We ran DFT-r2SCAN on a neutral vacancy on the Pd sublattice (site 2 of 5) in Hf3Pd12Ag [P4/mmm] (32-atom supercell, elemental reference states) and found that its defect formation enthalpy ΔHf is 1.43 eV.